DFT results

formula & symmetry & system & theory & adsorption energy of CO by HSE06+D4 [eV] \\
\hline
ZrPtSn & F-43m & (100) surface, slab: large & the study of adsorption in HSE06+D4 (starting from r²SCAN+rVV10's structures) & -1.72 \\
Ni5V & P2/m, #10 & (001) surface & the study of adsorption in HSE06+D4 (starting from r²SCAN's structures) & -1.46 \\